Simulation summary

crystal; space group; theory; result
GaLuCO; R-3m; r2SCAN; formation energy per atom -1.6 eV per atom
LiSeAsS; Pm; PBEsol; lowest Γ-point phonon frequency excluding acoustic modes (imaginary reported as negative) 97.50 cm^-1